Simulation summary

With r²SCAN+SOC, we obtain for Tl2PbBeCl6 in R3 a spin-splitting energy ΔE (VB) of 0.00 meV, an α (VB spin splitting) of 0.05 eV Å, a spin splitting of the conduction band of 59 meV and a spin-splitting coefficient αCB of 0.26 eV Å.